Calculated properties

| Crystal | Case | Method | Remark | Stable charge state q for E_F = E_V (Si) [e] | Charge state of lowest formation energy at the Si conduction band minimum [e] |
|---|---|---|---|---|---|
| ordinary bond between two Si atoms with extra Cl close to where SiO2 meets the (001) face of silicon (interface model 2) | 1.9 Å into the Si from interface 1 | HISS | one site in one model; shallow levels aren't counted; the passivant doesn't stay bonded at the defect; the defect moves or rebonds away from this site; includes a wider rearrangement of the stack | 1 | -1 |
| interstitial H near the Si3N4/Si(001) interface | 7.2 Å into the Si from interface 1, bonded to 2 Si at charge +1, bonded to 1 Si at charge -1 | r2SCAN meta-GGA | one site in one model; shallow levels aren't counted | 1 | -1 |